Computed values

compound, symmetry, theory, remark, mixing energy relative to PbTe and PbS in the Fm-3m structure [meV per atom]
ordered PbTe0.25S0.75, Pm-3m, r2SCAN, doubtful: the cell and its end members may not have kept one structure, 75.17
ordered PbTe0.75S0.25, Pm-3m, PBE, doubtful: it includes the strain energy of another functional's geometry, 57.51